Task: estimate the DFT (PBEsol) result for Mg<sub>2</sub>LaNi(001) (Cmcm) (8.2 Å thick).
Answer: average nearest-neighbor distance ⟨d<sub>NN</sub>⟩ 2.718 angstrom, height difference between the highest and lowest nuclei in the film 7.160 angstrom and closest atom–atom distance 2.646 angstrom